Mn-Co compound Mn3Co in P63/mmc, (0001) surface, 7.8 Å thick film by r²SCAN → work function Φ 5.05 eV
RuCoAl in Cmcm, (001) surface, 4.2 Å film by PBEsol → work function Φ 4.83 eV
CaFeNiSi2 (calcium iron nickel silicide) in I-4m2, (100) surface, 11.6 Å thick film by HSE06 (remark: doubtful) → work function Φ 4.01 eV
Cr-Cu compound CrCu8 in I4/mmm, (001) surface, 7.3 Å thick film by HSE06 → work function Φ 4.22 eV
Sc4Te4Se in C2/m, (110) surface, 11.3 Å thick film by HISS → work function Φ 3.70 eV
TaMoSi (tantalum molybdenum silicide) in Pnma, (100) surface, 13.6 Å thick film by r²SCAN → work function Φ 3.54 eV
La3Au2Si4 (lanthanum gold silicide) in C2/m, (010) surface, 4.2 Å thick film by r²SCAN → work function Φ 3.53 eV
SnMoSe3Te in Pm, freestanding sheet, layer count 1 by LDA (remark: doubtful) → work function Φ 5.57 eV